Calculated properties

Calculations on Zn4SiGeO8 in I-4 with WC (remark: doubtful: it includes the strain energy of another functional's geometry) yield an energy of mixing from Zn2SiO4 and Zn2GeO4 in the I-42d structure of 4.852 meV/atom.